DFT results

With r²SCAN, we obtain for Ti2FeIr2CuAl2 [P-4m2] an occupation n_3d per Cu atom of 9.7, a normalized first moment of the occupied Cu 3d projected density of states about E_F of -3.64 eV, an occupation n_3p per Al atom of 2.6 and a normalized first moment of the occupied Al 3p projected density of states about E_F of -3.88 eV.